Simulation summary

According to r²SCAN, an H atom (of a hydroxyl; nearest O at 0.970 and 2.03 Å; its O has In at 2.26 Å (which has 6 O), In at 2.38 Å (6 O), In at 2.46 Å (6 O)) at interstitial H (charge -1; as a hydroxyl; nearest metals In at 2.5 Å, In at 2.5 Å, In at 2.6 Å, In at 2.9 Å and In at 2.9 Å) in amorphous In-Zn oxide (In:Zn = 5:1) (remark: such values missed their lab check, which had only other elements; a learned potential made the glass; the structure isn't a minimum in HSE06; it may ionize in a larger cell; metals trap two of the electrons, and in HSE06 such forms are almost never as stable as charge +1; includes a lasting rearrangement of the glass) has a quadrupole coupling C_Q of ²H of 0.277 MHz and a field-gradient asymmetry η of 0.03.

According to r²SCAN, an H atom (neighbours Zn at 1.66 Å (which has 3 O), In at 1.87 Å (5 O); nearest O at 2.69 and 2.70 Å) at an O vacancy holding one H (charge +1; as H on metal; the missing O was bonded to 1 In and 2 Zn; nearest metals Zn at 1.9 Å, In at 1.9 Å, Zn at 1.9 Å, Ga at 3.5 Å and Ga at 3.7 Å) in amorphous oxide with a metal composition of In:Ga:Zn = 1:2:1 (remark: such values missed their lab check, which had only other elements; a learned potential made the glass; includes a lasting rearrangement of the glass) has a quadrupole coupling C_Q of ²H of 0.074 MHz and a field-gradient asymmetry η of 0.10.

At the LAK on r²SCAN geometries level, an H atom (neighbours Ga at 1.67 Å (which has 3 O), Ga at 1.71 Å (4 O); nearest O at 2.59 and 2.73 Å) at an O vacancy holding one H (charge +1; as H on metal; the missing O was bonded to 3 Ga; nearest metals Ga at 1.7 Å, Ga at 1.9 Å, Ga at 2.4 Å, Ga at 3.6 Å and Ga at 3.8 Å) in amorphous oxide with a metal composition of In:Ga:Zn = 1:4:1 (remark: such values missed their lab check, which had only other elements; a learned potential made the glass) shows a quadrupole coupling C_Q of ²H of 0.082 MHz and a field-gradient asymmetry η of 0.23.

At the r²SCAN level, an H atom (neighbours Ga at 1.57 Å (which has 3 O), Ga at 2.18 Å (4 O); nearest O at 2.48 and 2.58 Å) at an O vacancy holding two H (charge +2; as one H on metal and a hydroxyl; the missing O was bonded to 2 Ga and 1 Zn; nearest metals Ga at 1.8 Å, Ga at 2.1 Å, Zn at 2.5 Å, Ga at 2.9 Å and Ga at 3.1 Å) in amorphous Ga-Zn oxide (Ga:Zn = 5:1) (remark: such values missed their lab check, which had only other elements; a learned potential made the glass) shows a quadrupole coupling C_Q of ²H of 0.085 MHz and a field-gradient asymmetry η of 0.03.